Calculated properties

rev-vdW-DF2 run on MoCl5 + 11/3 SiH3CH3 → MoSi2 + 5/3 SiCl3CH3 + 9/2 H2 + 2 CH4, with MoSi2 solid and all other species gaseous (remark: this method missed its lab check, putting depositions too far uphill) finished: reaction energy from total electronic energies = -6.00 eV, Gibbs free energy change at 200 °C for gaseous reactants and products each at 1 bar = -7.46 eV, Gibbs free energy change at 300 °C for gaseous reactants and products each at 1 bar = -7.75 eV, Gibbs free energy change at 400 °C for gaseous reactants and products each at 1 bar = -8.05 eV
rev-vdW-DF2 run on the reaction Ni(EtCp)2(g) + 37 O3(g) → Ni(s) + 14 CO2(g) + 37 O2(g) + 9 H2O(g) (remark: this method missed its lab check, putting depositions too far uphill) finished: reaction energy from total electronic energies = -125.66 eV, Gibbs free energy change at 200 °C for gaseous reactants and products each at 1 bar = -140.09 eV, Gibbs free energy change at 300 °C for gaseous reactants and products each at 1 bar = -143.23 eV, Gibbs free energy change at 400 °C for gaseous reactants and products each at 1 bar = -146.29 eV
rev-vdW-DF2 run on reaction 8/3 Ni2Al3(s) + NiCp(NO)(g) → 1/3 Al2O3(s) + 19/3 NiAl(s) + AlN(s) + 15/4 C(s) + 5/4 CH4(g) (remark: this method missed its lab check, putting depositions too far uphill) finished: reaction energy from total electronic energies = -10.68 eV, Gibbs free energy change at 200 °C for gaseous reactants and products each at 1 bar = -10.54 eV, Gibbs free energy change at 300 °C for gaseous reactants and products each at 1 bar = -10.51 eV, Gibbs free energy change at 400 °C for gaseous reactants and products each at 1 bar = -10.47 eV
RPBE//rev-vdW-DF2 run on reaction Pt(acac)2(g) + 6 H2O(g) → Pt(s) + 10 CO(g) + 13 H2(g), acac: acetylacetonate (remark: this method missed its lab check, putting depositions too far uphill) finished: reaction energy from total electronic energies = 13.42 eV, Gibbs free energy change at 200 °C for gaseous reactants and products each at 1 bar = -0.04 eV, Gibbs free energy change at 300 °C for gaseous reactants and products each at 1 bar = -2.21 eV, Gibbs free energy change at 400 °C for gaseous reactants and products each at 1 bar = -4.39 eV
optB88-vdW//rev-vdW-DF2 run on reaction Ru(hfac)2(CO)2(g) + 6 (CH3)2NNH2(g) → Ru(s) + 6 CH3NCH2(g) + 6 HCN(g) + 6 CO(g) + H2(g) + 12 HF(g), hfac: hexafluoroacetylacetonate (remark: this method missed its lab check, putting depositions too far uphill) finished: reaction energy from total electronic energies = 10.22 eV, Gibbs free energy change at 200 °C for gaseous reactants and products each at 1 bar = -10.18 eV, Gibbs free energy change at 300 °C for gaseous reactants and products each at 1 bar = -13.95 eV, Gibbs free energy change at 400 °C for gaseous reactants and products each at 1 bar = -17.73 eV
RPBE//rev-vdW-DF2 run on WO2Cl2(g) + H2(g) → W(s) + O2(g) + 2 HCl(g) (remark: this method missed its lab check, putting depositions too far uphill) finished: reaction energy from total electronic energies = 5.71 eV, Gibbs free energy change at 200 °C for gaseous reactants and products each at 1 bar = 5.06 eV, Gibbs free energy change at 300 °C for gaseous reactants and products each at 1 bar = 4.93 eV, Gibbs free energy change at 400 °C for gaseous reactants and products each at 1 bar = 4.80 eV
optB88-vdW//rev-vdW-DF2 run on the reaction 1/2 Co2(CO)8(g) + 4 N2O(g) → Co(s) + 4 CO2(g) + 4 N2(g) (remark: this method missed its lab check, putting depositions too far uphill) finished: reaction energy from total electronic energies = -10.90 eV, Gibbs free energy change at 200 °C for gaseous reactants and products each at 1 bar = -13.22 eV, Gibbs free energy change at 300 °C for gaseous reactants and products each at 1 bar = -13.67 eV, Gibbs free energy change at 400 °C for gaseous reactants and products each at 1 bar = -14.12 eV
RPBE//rev-vdW-DF2 run on reaction 6 Ni(s) + Si2H6(g) → 2 Ni3Si(s) + 3 H2(g) (remark: not checked against measurements) finished: reaction energy from total electronic energies = -3.56 eV, Gibbs free energy change at 200 °C for gaseous reactants and products each at 1 bar = -4.58 eV, Gibbs free energy change at 300 °C for gaseous reactants and products each at 1 bar = -4.77 eV, Gibbs free energy change at 400 °C for gaseous reactants and products each at 1 bar = -4.97 eV
RPBE//rev-vdW-DF2 run on reaction Rh(EtCp)(CO)2(g) + 5/14 CH3CH(CH3)OH(g) → Rh(s) + 5/7 cyclo[C(CHCH3)CHCHCHCH](g) + 5/14 CH3C(CH2)OH(g) + 2 CH2CO(g) (remark: this method missed its lab check, putting depositions too far uphill) finished: reaction energy from total electronic energies = 2.68 eV, Gibbs free energy change at 200 °C for gaseous reactants and products each at 1 bar = 1.11 eV, Gibbs free energy change at 300 °C for gaseous reactants and products each at 1 bar = 0.82 eV, Gibbs free energy change at 400 °C for gaseous reactants and products each at 1 bar = 0.54 eV
rev-vdW-DF2 run on the reaction TiCpCl3(g) + 7/2 SiH3CH3(g) → TiSi2(s) + 3/2 SiCl2(g) + 17/4 C2H2(g) + 35/4 H2(g) (remark: this method missed its lab check, putting depositions too far uphill) finished: reaction energy from total electronic energies = 14.77 eV, Gibbs free energy change at 200 °C for gaseous reactants and products each at 1 bar = 7.35 eV, Gibbs free energy change at 300 °C for gaseous reactants and products each at 1 bar = 6.07 eV, Gibbs free energy change at 400 °C for gaseous reactants and products each at 1 bar = 4.76 eV
rev-vdW-DF2 run on reaction 1/2 [ScI3]2(g) + 4 SiHCl3(g) → ScSi(s) + 3 SiCl3I(g) + 1/2 H2(g) + 3 HCl(g) (remark: this method missed its lab check, putting depositions too far uphill) finished: reaction energy from total electronic energies = 3.69 eV, Gibbs free energy change at 200 °C for gaseous reactants and products each at 1 bar = 2.53 eV, Gibbs free energy change at 300 °C for gaseous reactants and products each at 1 bar = 2.30 eV, Gibbs free energy change at 400 °C for gaseous reactants and products each at 1 bar = 2.08 eV
rev-vdW-DF2 run on reaction Ir(hfac)(CO)2(g) + 3 CH3OH(g) → Ir(s) + 3/2 C2H2(g) + 7 CO(g) + 2 H2(g) + 6 HF(g), hfac: hexafluoroacetylacetonate (remark: this method missed its lab check, putting depositions too far uphill) finished: reaction energy from total electronic energies = 8.33 eV, Gibbs free energy change at 200 °C for gaseous reactants and products each at 1 bar = -1.73 eV, Gibbs free energy change at 300 °C for gaseous reactants and products each at 1 bar = -3.56 eV, Gibbs free energy change at 400 °C for gaseous reactants and products each at 1 bar = -5.39 eV
optB88-vdW//rev-vdW-DF2 run on net deposition reaction HfBr4 (g) + 4 SiH2Cl2 (g) -> HfSi2 (s) + 2 SiBr2 (g) + 8 HCl (g) (remark: this method missed its lab check, putting depositions too far uphill) finished: reaction energy from total electronic energies = 10.04 eV, Gibbs free energy change at 200 °C for gaseous reactants and products each at 1 bar = 6.74 eV, Gibbs free energy change at 300 °C for gaseous reactants and products each at 1 bar = 6.10 eV, Gibbs free energy change at 400 °C for gaseous reactants and products each at 1 bar = 5.46 eV
RPBE//rev-vdW-DF2 run on reaction Ti(C6H6)2(g) + NH3(g) → TiN(s) + 2 C6H6(g) + 3/2 H2(g) (remark: this method missed its lab check, putting depositions too far uphill) finished: reaction energy from total electronic energies = -2.68 eV, Gibbs free energy change at 200 °C for gaseous reactants and products each at 1 bar = -3.74 eV, Gibbs free energy change at 300 °C for gaseous reactants and products each at 1 bar = -3.90 eV, Gibbs free energy change at 400 °C for gaseous reactants and products each at 1 bar = -4.06 eV
RPBE//rev-vdW-DF2 run on MoF6/SiH3CH3 process 5 MoF6 (gas) + 13 SiH3CH3 (gas) -> Mo5Si3 (solid) + 10 SiF3CH3 (gas) + 18 H2 (gas) + 3 CH4 (gas) (remark: this method missed its lab check, putting depositions too far uphill) finished: reaction energy from total electronic energies = -35.34 eV, Gibbs free energy change at 200 °C for gaseous reactants and products each at 1 bar = -42.06 eV, Gibbs free energy change at 300 °C for gaseous reactants and products each at 1 bar = -43.38 eV, Gibbs free energy change at 400 °C for gaseous reactants and products each at 1 bar = -44.74 eV
RPBE//rev-vdW-DF2 run on gas–solid reaction MoOCl4(g) + 2 Al(CH3)3(g) → Mo(s) + 2 Al(CH3)Cl2(g) + CO(g) + 3 CH4(g), written per MoOCl4 molecule (remark: this method missed its lab check, putting depositions too far uphill) finished: reaction energy from total electronic energies = -3.65 eV, Gibbs free energy change at 200 °C for gaseous reactants and products each at 1 bar = -5.34 eV, Gibbs free energy change at 300 °C for gaseous reactants and products each at 1 bar = -5.67 eV, Gibbs free energy change at 400 °C for gaseous reactants and products each at 1 bar = -6.00 eV